{"formula": "Cs6GaBAs4", "sg": "C2", "xc": "HSE06", "remark": "doubtful: it includes the strain energy of another functional's geometry", "mixing energy relative to Cs3BAs2 and Cs3GaAs2 in the C2/c structure [meV atom⁻¹]": 8.279}